β-Ga₂O₃, titanium on the gallium site, charge 0, spin 1/2, on the Ga site with 6 O at a mean 2.00 Å, about Cs symmetry, nucleus: O with 2 Ga at 1.84 Å and 1 Ti at 1.96 Å, 1.96 Å from the atom with the most spin by HSE06 -> isotropic ¹⁷O hyperfine coupling a 3.95 MHz, axial ¹⁷O hyperfine coupling b (A∥ = a + 2b) 0.61 MHz, quadrupole coupling eQVzz/h of ¹⁷O 5.14 MHz, field-gradient asymmetry η 0.53, net spin on the atom (in its Voronoi cell) -0.004 electrons, net s spin on the atom (in its PAW sphere) -0.001 electrons
monoclinic HfO₂, lanthanum–niobium complex (La_{Hf}–Nb_{Hf}), charge +1, spin 1/2, about C1 symmetry, nucleus: O with 2 Hf at 2.04 to 2.09 Å, 1 O at 2.09 Å and 1 La at 2.35 Å, 2.09 Å from the atom with the most spin by r2SCAN on HSE06 geometries (remark: in a test radical the isotropic part was over 25% off the all-electron value) -> isotropic ¹⁷O hyperfine coupling a -77.5 MHz, axial ¹⁷O hyperfine coupling b (A∥ = a + 2b) -74.2 MHz